When the (10-12) surface of ScZr2N3 (space group P-3m1) is calculated with r²SCAN, the work function is 2.02 eV.

When ZrNbCu2GeSi (space group I4mm) is calculated with r²SCAN, the bulk modulus B_0 is 165 GPa.

When LiTcP (space group No. 129) is calculated with r²SCAN, the elastic shear modulus is 37 GPa and the Young's modulus (Y) is 97 GPa.

We ran r²SCAN on Rh5Ru2O12 (space group No. 2) and found that its cell volume per atom is 10.7 Å3/atom.

We ran r²SCAN on the (111) Li3LaN2 surface (space group No. 206) and found that its ionization potential (IP) is 2.37 eV.

We ran r²SCAN on Ba2Ca(O2)3 (space group C2/c) and found that its elastic shear modulus is 40 GPa and its Young's modulus (Y) is 103 GPa.

We ran r²SCAN+rVV10 on ZnAuF7 (space group Imma) and found that its cell volume per atom is 14.2 Å3/atom.

When HfGe8Si7 (space group No. 216) is calculated with r²SCAN, the enthalpy of formation is 0.14 eV atom⁻¹.

In the lab, LiAlO2 (P41212) shows a density of 2.55 g/cm³ (γ). When LiAlO2 (space group No. 92) is calculated with HSE06, the calculated min. direct gap is 6.55 eV and the mass density is 2.63 g/cm^3.

When WPtAg (space group No. 129) is calculated with r²SCAN, the elastic shear modulus is 70 GPa and the Young's modulus (Y) is 189 GPa.

When Cu3PSe2S2 (space group No. 5) is calculated with r²SCAN, the bulk modulus B_0 is 80 GPa.

We ran HSE06 on TaVO4 (space group No. 119) and found that its enthalpy of formation is -2.87 eV atom⁻¹.

When IrSbP (space group P213) is calculated with r²SCAN+rVV10, the net magnetic moment μ is 0.00 μ_B/atom.

We ran HSE06 on CdSn4Se5 (space group No. 156) and found that its calculated min. direct gap is 0.68 eV and its calculated SOC-corrected band gap is 0.55 eV.

We ran HSE06 on KPb5GaO12 (space group No. 12) and found that its calculated E_gap is 1.75 eV.

We ran r²SCAN on interstitial He in Na2Pd3Pt3GeSi3 (space group Pm) (remark: in a cell of 24 atoms) and found that its binding energy of a single interstitial He atom is -0.75 eV and its volume occupied by a single inserted He atom is 3.0 Å3.